Simulation summary

vdW-DF-cx run on BiAuNCl in R3m finished: DOS within ~0.4 eV of EF = 0.616 states/eV per atom
revPBE run on Pt2GeSi in Pmn21 finished: DOS within ~0.4 eV of EF = 0.265 states/eV per atom
SevenNet-l3i5 (machine-learned potential) run on NiPtFeMn in P4mm finished: atomic volume = 12.3 A^3/atom
PBE run on SnTiSi2Ge4 in P222_1, 2/2 SL finished: DOS within ~0.4 eV of EF = 0.351 states/eV per atom